Computed values

Task: estimate the LAK on r2SCAN geometries result for an O atom (bonded to 1 In, 1 Ga and 2 Zn; 3.90 Å from the defect) at interstitial H (charge -1; as H on metal; nearest metals Zn at 1.7 Å, Zn at 1.8 Å, Ga at 3.0 Å, Ga at 3.0 Å and Zn at 3.2 Å) in amorphous InGaZnO$_{4}$ (a-InGaZnO$_{4}$) (remark: such values missed their lab check; a learned potential made the glass; usually not the lowest form at this charge; the sign means little, as η is near 1).
Answer: ¹⁷O quadrupolar coupling constant C_Q -1.45 MHz